Calculated properties

- Zr2TaPb3O9 (P-3m1, No. 164): GGA-PBEsol volume 14 Å³/atom
- MgPbSnTe3 (P3m1), -3% uniaxial strain along [0001]: HSE06 hybrid DFT volume 31 Å³/atom
- CdNiLa (P-62m, No. 189): MACE-MPA-0 (machine-learned potential) volume 23 Å³/atom
- diniobium carbide (P-3m1, No. 164), +2.25% biaxial strain in the (10-10) plane: r2SCAN meta-GGA volume 14 Å³/atom
- Cd5Li4 (I4/mmm): GAM volume 21 Å³/atom
- In2LiAsS2 (I-4m2, No. 119): PET-MAD-S 1.6+D3(BJ) (machine-learned potential) volume 24 Å³/atom
- Zn5SeTe4 (I-4, No. 82): WC volume 28 Å³/atom
- MoTa3N2 (P-3m1, No. 164), P-3m1 order with 25% unlike pairs: r2SCAN meta-GGA volume 13 Å³/atom
- MAX-phase niobium gallium carbide, -0.5% uniaxial strain along [0001]: HISS+SOC volume 14 Å³/atom
- Al2GaIn3As5P (Cm, No. 8): PET-MAD-S 1.6 (machine-learned potential) volume 25 Å³/atom
- W5Ti3 (Im-3m, No. 229): HSE06 hybrid DFT volume 16 Å³/atom
- Mo3Ta5 (P4/mmm, No. 123): PET-OMat-S (machine-learned potential) volume 17 Å³/atom